We ran r2SCAN on CuPd2Mg (space group I4/mmm) and found that its formation energy per atom is -0.48 eV per atom.
We ran r2SCAN on the (11-26) surface of PbMgO3 (space group R-3) and found that its surface energy is 1.23 J/m2.
When the (11-1) surface of RuTa11Si24 (space group C2) is calculated with PBEsol, the surface energy is 2.23 J/m2.
When CdIn4As4S (space group R3m) is calculated with r2SCAN+rVV10, the total magnetic moment per atom is 0.00 μB per atom.
When Y3SbO6 (space group R3) is calculated with HSEsol, the calculated band gap is 3.57 eV.
We ran r2SCAN on face-centered cubic Pb and found that its formation energy per atom is 0.00 eV per atom.
When ZnCo2Si (space group P4/mmm) is calculated with r2SCAN, the root-mean-square band velocity at E_F is 5.50 10⁵ m/s, the plasma frequency ω_p along a is 4.11 eV, the plasma frequency ω_p along b is 4.11 eV and the ω_p (E ∥ c) is 4.33 eV.
When Mn2FeTaO6 (space group R3) is calculated with r2SCAN+U, the total magnetic moment per atom is 0.50 μB per atom.
When double perovskite WCaBa2O6 (space group Fm-3m) is calculated with TASK, the calculated energy difference ΔE_g between the smallest direct and fundamental band gaps in TASK is 0.04 eV.
We ran r2SCAN on Fe5Ge2B (space group I4/mcm) and found that its B_0 is 137 GPa.
When the (112) surface of SnAg4Se5 (space group I4/m) is calculated with r2SCAN+rVV10, the work function Φ is 5.28 eV.
When the (112) surface of Al5IrSc (space group P4/mmm) is calculated with r2SCAN, the surface energy is 1.57 J/m2.